Bi₃AcS₆ in P2₁/m, #11, bismuth on the actinium site, at the defect's most favorable μ limit / r2SCAN+rVV10 with HSE06 band edges (remark: further charges may be stable) / E_f(q = 0, EF = E_VBM): 0.14 eV
MgSr₂BaSi₂O₈ in P3̄m1, #164, substitutional lanthanum on the strontium site, at the defect's most favorable μ limit / r2SCAN with HSE06 band edges (remark: further charges may be stable) / E_f(q = +1, EF = E_VBM): -3.93 eV